First-principles data

## Lu3InC [Pm-3m]
r2SCAN results
electronic density of states near the Fermi level (within about 0.2 eV): 0.095 states/eV per atom

## YCoC [P4₂/mmc, #131]
WC results
electronic density of states near the Fermi level (within about 0.2 eV): 0.745 states/eV per atom
spin polarisation in the vicinity of the Fermi level: -35.53 %
largest atomic spin magnetic moment: 0.393 Bohr magnetons